Calculated properties

Calculations on Zn2Ga2S5 (space group P1, triclinic) with r²SCAN yield a density ρ of 3.84 g/cc and an energy of cohesion of 3.49 eV atom⁻¹.

Calculations on WPF5 (space group P-1, triclinic) with r²SCAN yield a density ρ of 4.24 g/cc, a decomposition energy ΔE_d (compound minus competing phases) of 201 meV/atom and an energy of cohesion of 4.50 eV atom⁻¹.

Calculations on LuAl23B48 (space group R-3m, rhombohedral) with GGA-PBEsol yield a density ρ of 3.53 g/cc, a decomposition energy ΔE_d (compound minus competing phases) of 17 meV/atom and a density of states at the Fermi energy of 0.13 per eV per atom.

With r²SCAN, we obtain for Mg6GeSe8 (space group Fm-3m, cubic) a density ρ of 4.36 g/cc, a decomposition energy ΔE_d (compound minus competing phases) of 58 meV/atom and an energy of cohesion of 3.48 eV atom⁻¹.

Calculations on ScNi4Si (space group Cmmm, orthorhombic) with r²SCAN yield a density ρ of 6.82 g/cc, a decomposition energy ΔE_d (compound minus competing phases) of 5 meV/atom, an energy of cohesion of 5.13 eV atom⁻¹ and a density of states at the Fermi energy of 0.62 per eV per atom.

With r²SCAN, we obtain for tin(II) tungstate (SnWO4) (space group Pnma, orthorhombic) a density ρ of 5.21 g/cc and an energy of cohesion of 5.72 eV atom⁻¹.

With r²SCAN, we obtain for Sc4WC4Te (space group R-3m) a density ρ of 6.36 g/cc, a decomposition energy ΔE_d (compound minus competing phases) of 118 meV/atom, an energy of cohesion of 6.31 eV atom⁻¹ and a density of states at the Fermi energy of 0.34 per eV per atom.

With r²SCAN+rVV10, we obtain for Ca4Mg2Sb2S3 (space group P-3m1, trigonal) a density ρ of 3.28 g/cc, a decomposition energy ΔE_d (compound minus competing phases) of 98 meV/atom and an energy of cohesion of 4.14 eV atom⁻¹.

Calculations on Ba12Pd23B (space group P3m1, trigonal) with r²SCAN yield a density ρ of 8.60 g/cc, a decomposition energy ΔE_d (compound minus competing phases) of 33 meV/atom, an energy of cohesion of 4.07 eV atom⁻¹ and a density of states at the Fermi energy of 0.19 per eV per atom.

Calculations on Cs10LiCu4Nb4AsTe20 (space group C2, monoclinic) with r²SCAN+rVV10 yield a density ρ of 4.91 g/cc and an energy of cohesion of 3.45 eV atom⁻¹.

Calculations on Cu2Si3O7 (space group P21/m, monoclinic) with r²SCAN+U+rVV10 yield a density ρ of 3.13 g/cc and a decomposition energy ΔE_d (compound minus competing phases) of 71 meV/atom.

Calculations on RbLi5Mg3V4Si16O48 (space group P-1) with r²SCAN yield a density ρ of 2.77 g/cc, a decomposition energy ΔE_d (compound minus competing phases) of 20 meV/atom and an energy of cohesion of 6.03 eV atom⁻¹.

Calculations on Sc8SbO4(AsO4)7 (space group I-42m) with r²SCAN yield a density ρ of 4.48 g/cc, a decomposition energy ΔE_d (compound minus competing phases) of 37 meV/atom and an energy of cohesion of 5.48 eV atom⁻¹.

Calculations on Li2Ca2MgSn2Te6 (space group R3m) with r²SCAN yield a density ρ of 4.88 g/cc, a decomposition energy ΔE_d (compound minus competing phases) of 33 meV/atom and an energy of cohesion of 3.32 eV atom⁻¹.

Calculations on Sm2CoHfO6 (space group P21/c, monoclinic) with r²SCAN+U+rVV10 yield a density ρ of 8.43 g/cc and a decomposition energy ΔE_d (compound minus competing phases) of -2 meV/atom.

Calculations on CsCuSnS3 (space group I-4m2, tetragonal) with r²SCAN+rVV10 yield a density ρ of 4.46 g/cc, a decomposition energy ΔE_d (compound minus competing phases) of 25 meV/atom and an energy of cohesion of 3.70 eV atom⁻¹.

With r²SCAN+D4, we obtain for GeSeS (space group C2/c, monoclinic) a density ρ of 3.88 g/cc and a decomposition energy ΔE_d (compound minus competing phases) of 5 meV/atom. When GeSeS (α) is measured, the density is 4 g/cm³.

With r²SCAN, we obtain for Sc3Pd4Sn (space group Im-3m, cubic) a density ρ of 7.94 g/cc, an energy of cohesion of 4.78 eV atom⁻¹ and a density of states at the Fermi energy of 0.579 per eV per atom.

Calculations on Ni4Zn2AlGe (space group R-3m, rhombohedral) with r²SCAN yield a density ρ of 8.23 g/cc, a decomposition energy ΔE_d (compound minus competing phases) of 17 meV/atom, an energy of cohesion of 3.96 eV atom⁻¹ and a density of states at the Fermi energy of 0.43 per eV per atom.

Calculations on ZnGe8N10 (space group R-3, rhombohedral) with r²SCAN yield a density ρ of 4.91 g/cc, a decomposition energy ΔE_d (compound minus competing phases) of 157 meV/atom and an energy of cohesion of 4.27 eV atom⁻¹.

With r²SCAN, we obtain for Ca2Hf3C3O2 (space group I4/mmm, tetragonal) a density ρ of 8.74 g/cc, a decomposition energy ΔE_d (compound minus competing phases) of 109 meV/atom, an energy of cohesion of 7.01 eV atom⁻¹ and a density of states at the Fermi energy of 0.08 per eV per atom.

With r²SCAN, we obtain for K3LiMo3Se5 (space group P-1, triclinic) a density ρ of 4.47 g/cc, a decomposition energy ΔE_d (compound minus competing phases) of 67 meV/atom and an energy of cohesion of 3.78 eV atom⁻¹.

With r²SCAN, we obtain for Rb6Al3H4F11 (space group Pmmm, orthorhombic) a density ρ of 3.10 g/cc, a decomposition energy ΔE_d (compound minus competing phases) of 16 meV/atom and an energy of cohesion of 4.08 eV atom⁻¹.

Calculations on Bi6Mg26Th4O43 (space group P-1, triclinic) with r²SCAN+U yield a density ρ of 6.20 g/cc and a decomposition energy ΔE_d (compound minus competing phases) of 52 meV/atom.

Calculations on K3PO4 (space group Pnma) with r²SCAN yield a density ρ of 2.75 g/cc, a decomposition energy ΔE_d (compound minus competing phases) of -182 meV/atom and an energy of cohesion of 4.55 eV atom⁻¹. Measurements on K3PO4 (Pnma) find a density of 2.564 g/cm³ (orthorhombic, 290 K).

With r²SCAN, we obtain for magnesium metasilicate (MgSiO3) (space group P-1, triclinic) a density ρ of 3.07 g/cc, a decomposition energy ΔE_d (compound minus competing phases) of 42 meV/atom and an energy of cohesion of 6.01 eV atom⁻¹. Experiment gives MgSiO3 (orthoenstatite, Pbca) a density of 3.209 g/cm³.

Calculations on NaNbSe2 (space group P63/mmc, hexagonal) with r²SCAN+rVV10 yield a density ρ of 5.64 g/cc, a decomposition energy ΔE_d (compound minus competing phases) of -41 meV/atom and an energy of cohesion of 4.53 eV atom⁻¹.

Calculations on Na3C26(BH4)2 (space group P3, trigonal) with r²SCAN+rVV10 yield a density ρ of 1.85 g/cc, a decomposition energy ΔE_d (compound minus competing phases) of 10 meV/atom and a density of states at the Fermi energy of 0.06 per eV per atom.

Calculations on RbSc4Zr3N8 (space group P2/m, monoclinic) with r²SCAN yield a density ρ of 5.32 g/cc, a decomposition energy ΔE_d (compound minus competing phases) of 13 meV/atom, an energy of cohesion of 6.42 eV atom⁻¹ and a density of states at the Fermi energy of 0.12 per eV per atom.

Calculations on KBa3Sn2TaO10 (space group P4/mmm) with r²SCAN yield a density ρ of 6.79 g/cc, a decomposition energy ΔE_d (compound minus competing phases) of 12 meV/atom and an energy of cohesion of 5.60 eV atom⁻¹.

With r²SCAN, we obtain for PdGa5Al3O14 (space group Cm, monoclinic) a density ρ of 5.28 g/cc, a decomposition energy ΔE_d (compound minus competing phases) of 10 meV/atom and an energy of cohesion of 5.25 eV atom⁻¹.

With r²SCAN+rVV10, we obtain for KCo4Ga5 (space group P4/nmm, tetragonal) a density ρ of 6.05 g/cc, a decomposition energy ΔE_d (compound minus competing phases) of 98 meV/atom, an energy of cohesion of 3.71 eV atom⁻¹ and a density of states at the Fermi energy of 0.41 per eV per atom.